Calculated properties

With DD-PBE0 on HSE06 geometries, we obtain for a pair made of a Sr-for-Hf substitution and a Nb-for-Hf substitution in m-HfO₂ (charge 0, spin 1/2, about C1 symmetry, nucleus: Sr with 7 O at 2.33 to 2.47 Å, part of the defect, 2.37 Å from the atom with the most spin) (remark: this charge is never the stable one) a N↑ − N↓ in the atom's Voronoi cell of 0.017 electrons.